Formula & Case & Functional & Remark & Vacuum level at the polarization's positive face minus that at its negative face [eV] \\
\hline
free-standing (001) slab of polar orthorhombic (Pca21) Hf$_{0.5}$Zr$_{0.5}$O$_2$ with 2 cation layers & P$_s$ along c, interleaved Hf and Zr atomic layers, double-sided H$_2$O adsorption, 2 per side per 26 Å² cell & r²SCAN+rVV10 & not checked against measurements; it may have no barrier to the lower form; sensitive to the arrangement of H; only metastable & -0.33 \\